First-principles data

| formula | symmetry | method | result |
|---|---|---|---|
| Sr3B6O11F2 | P21, monoclinic | r2SCAN | electron effective mass in a direction tilted 16 degrees from the c axis 0.55 m_0; electron mass in a direction 16° away from the perpendicular to the b–c plane 0.66 m_0; electron effective mass along [010] 0.70 m_0 |
| CsGdBeS3 | Cmcm | r2SCAN+rVV10 | a-axis electron effective mass 0.47 m_0; electron effective mass along [010] 1.4 m_0; electron effective mass me* along the c direction 1.5 m_0 |
| NbMn2P12 | C2/c | r2SCAN | electron effective mass in a direction tilted 7 degrees from the c axis 0.64 m_0; electron effective mass along [010] 1.9 m_0; electron mass in a direction 7° away from the perpendicular to the b–c plane 3.8 m_0 |
| MgSO4·H2O | C2/c, monoclinic | r2SCAN | electron effective mass along a direction 7° from [100] 0.48 m_0; electron effective mass along [010] 0.53 m_0; electron effective mass in a direction tilted 7 degrees from the perpendicular to the ab plane 0.54 m_0 |
| C16H8N2 | P-1, triclinic | r2SCAN+rVV10 | electron mass in a direction 31° away from the perpendicular to the b–c plane 1.8 m_0; effective mass mn* for electrons 12° away from [1−11] 3.2 m_0; effective mass mn* for electrons 8° away from [1−1−1] 7.7 m_0 |
| PuO8I2 | P21/c, monoclinic | r2SCAN+rVV10 | a-axis electron effective mass 8.7 m_0 |
| NpLi3Se4 | P2/c, monoclinic | r2SCAN | electron effective mass me* along the c direction 1.4 m_0; electron effective mass along [010] 3.7 m_0; effective electron mass along a* 28 m_0 |
| Cr3Ag8O12I2 | P63/m, hexagonal | r2SCAN | ab-plane effective electron mass 4.5 m_0; electron effective mass me* along the c direction 8.2 m_0 |
| TlRhMo2O8 | P-3m1 | r2SCAN | ab-plane effective electron mass 2.0 m_0 |
| C4H8B8N2 | C2/c | r2SCAN+rVV10 | electron effective mass along [010] 3.1 m_0; electron effective mass me* along the c direction 7.2 m_0; effective electron mass along a* 23 m_0 |
| ZrFeBr6 | C2/c, monoclinic | r2SCAN+U+rVV10 | a-axis electron effective mass 3.5 m_0; electron effective mass along [010] 4.7 m_0; electron effective mass me* along the c direction 26 m_0 |
| ScTa6Cl18 | R-3 | r2SCAN | ab-plane effective electron mass 37 m_0; electron effective mass me* along the c direction 9.1 m_0 |